SrCa2Zn3 in P4/mmm
functional: GGA-PBEsol
formation energy from the elements: -0.2 eV atom⁻¹

CaAg2 in Imma, substitutional Y on the Ca site, 1 of 8 replaced
functional: r²SCAN
ΔE_sub: 0.1 eV

(001) AgInBi surface in Immm, 17.6 Å slab
functional: HSE
remark: doubtful: it includes the strain energy of another functional's geometry
E_surf: 0.6 J m⁻²

ScRh2Si in I4/mmm
functional: r²SCAN
cell length a: 4.148 Å
c-axis lattice parameter: 6.658 Å

Au8CdInSb6 in Immm
functional: SOGGA
remark: doubtful: it includes the strain energy of another functional's geometry
ΔH_mix relative to Au4InSb3 (Cmmm) and Au4CdSb3 (Cmmm): -1.343 meV atom⁻¹

(010) Cd4HgS4Te surface in Cm, 6.3 Å slab
functional: PET-MAD-S 1.6 (machine-learned potential)
E_surf: 0.4 J m⁻²

(100) Nb2Co2In surface in P4/mbm, 7.0 Å slab
functional: vdW-DF
workfunction: 3.7 eV

Ba2SiTe4 in P2_1/m, substitutional La on the Ba site (site 2 of 2), 1 of 8 replaced
functional: r²SCAN+SOC
ΔE_sub: 1.2 eV

Cd2Zn4SeTe5 in P3m1, neutral Cd-site vacancy (site 1 of 2), 36-atom supercell, referenced to the pure elements
functional: LDA
remark: doubtful: it includes the strain energy of another functional's geometry
energy of formation: 2.1 eV

Ti4ZnN2 in Cmcm, neutral Zn-on-Ti antisite defect (14-fold site), 42-atom supercell, referenced to the pure elements
functional: LDA
remark: doubtful: it includes the strain energy of another functional's geometry
energy of formation: 2.1 eV

(010) PtSTe surface in P2_1/m, 13.6 Å slab
functional: vdW-DF2
D(E) averaged from about 0.2 eV below to about 0.2 eV above E_F: 0.368 states/eV per atom

(111) AuCu3-type YSn3 surface, 8.0 Å slab
functional: GGA-PBEsol
workfunction: 3.9 eV

Si4CGe3 in P-4m2, As substituting for Ge (site 1 of 2), 1 in 12
functional: r²SCAN+SOC
remark: doubtful: it includes the strain energy of another functional's geometry
ΔE_sub: 0.0 eV

MoIr3 in P6_3/mmc, substitutional Be on the Ir site, 1 of 18 replaced
functional: PET-OMAD-S (machine-learned potential)
ΔE_sub: 0.6 eV

Ca2MnBr6, sheet
functional: GGA-PBEsol
electron affinity χ: 4.3 eV

Sr2ScRuO6 in R-3, neutral O-site vacancy, 30-atom supercell, referenced to the pure elements
functional: MACE-MPA-0 (machine-learned potential)
remark: not the ground state
energy of formation: 3.5 eV

(100) NpPd2Ge2 surface in I4/mmm, 8.2 Å slab
functional: GGA-PBEsol
spin polarisation near the Fermi level: 66.22 %

(001) NiAu6Cu5 surface in Immm, 17.9 Å slab
functional: r²SCAN
workfunction: 4.9 eV

BaGeOsO6 in P312, neutral interstitial Cu atom, 27-atom supercell, referenced to the pure elements
functional: r²SCAN+D3(BJ)
remark: doubtful
energy of formation: 0.4 eV

Pt5NiGe3 in Amm2, (010) surface, 11.5 Å film
functional: HSE
remark: doubtful: it includes the strain energy of another functional's geometry
E_surf: 1.4 J m⁻²

L10 CoNi in P4/mmm
functional: mBEEF
D(E) averaged from about 0.2 eV below to about 0.2 eV above E_F: 0.629 states/eV per atom
Fermi velocity averaged over the Fermi surface: 4.887 10⁵ m/s
spin polarisation near the Fermi level: -60.19 %
maximum local spin moment: 1.918 μ_B
experiment: CoNi (Fm-3m): ordered moment 1.8 μB (for Co, neutron diffraction)

Y5Ru2Ga in Fmmm, substitutional Cd on the Ga site, 1 of 4 replaced
functional: HSE
ΔE_sub: 0.5 eV

MoWSi2Ge2 in Cmmm
functional: GGA-PBEsol
D(E) averaged from about 0.4 eV below to about 0.4 eV above E_F: 0.190 states/eV per atom
ΔH_mix relative to MoSiGe (Cmmm) and WSiGe (Cmmm): 1.160 meV atom⁻¹

InAlAsSb in Pmmn
functional: GAM
theoretical band gap: 0.0 eV

Y2Pt3PdGa2 in P3m1, neutral native Ga interstitial, 32-atom supercell, referenced to the pure elements
functional: GGA-PBEsol
energy of formation: -0.1 eV

Ti2MnFe in Fm-3m
functional: r²SCAN
remark: doubtful
D(E) averaged from about 0.4 eV below to about 0.4 eV above E_F: 0.727 states/eV per atom
spin polarisation near the Fermi level: -63.13 %
maximum local spin moment: 1.041 μ_B

Hf4InC2Sb, (11-20) film, about 8 Å thick (on the ordered crystal's own axes), with P for the outermost Sb
functional: HSE
theoretical band gap: 0.0 eV

(11-20) TiMo2SiC4 surface in P3m1, 8.3 Å slab
functional: r²SCAN+SOC
electron affinity χ: 4.1 eV

BaAuIn3 in I4mm, (100) surface, 7.1 Å film
functional: MACE-MPA-0 (machine-learned potential)
E_surf: 0.5 J m⁻²

Zr4S2Se5Te in P3m1, substitutional As on the S site (site 1 of 2), 1 of 6 replaced
functional: N12
D(E) averaged from about 0.4 eV below to about 0.4 eV above E_F: 0.251 states/eV per atom

(001) scheelite-type ScVO4 surface in I4_1/a, 5.3 Å slab
functional: r²SCAN+D3(BJ)
E_surf: 0.9 J m⁻²

Ca2AgIn, film with its surfaces parallel to the (100) planes, approximately 10 Å thick, {110} in cubic notation
functional: AM05
remark: doubtful
D(E) averaged from about 0.2 eV below to about 0.2 eV above E_F: 0.683 states/eV per atom